First-principles data

With GGA-PBEsol, we obtain for ordered W₀.₅Mo₀.₅ [Cmmm, No. 65] (-1.5% isotropic strain within the (001) plane) a lattice parameter along the a axis of 3.092 angstrom, a cell parameter along the b axis of 4.379 angstrom, a c-axis length of 4.507 angstrom, a ρ_calc of 15.23 g/cm3, a mean nearest-neighbour (NN) spacing of 2.680 angstrom and a shortest Mo–X distance (X in the first shell) of 2.680 angstrom.